{"formula": "amorphous SiO2 with 4.1 OH per nm²", "case": "reaction (O)2SiHCl* + H2O → (O)2SiH(OH)* + HCl (co-reactant's ligand exchange; following O-H* + SiHCl3 → O-SiHCl2* + HCl and then O-H* + O-SiHCl2* → (O)2SiHCl* + HCl; the grafted Si is bonded to two O of the surface), 1.45 nm² cell", "xc": "r2SCAN+rVV10", "remark": "this method missed its lab check on barriers; one patch of a glass that a learned potential made; the saddle may be that of another motion", "E(TS) − E(adsorbed reactants) [eV]": 0.79, "energy of the transition state with respect to the infinitely separated reactants [eV]": 0.20, "activation barrier for the reverse reaction, starting from the adsorbed products [eV]": 0.73}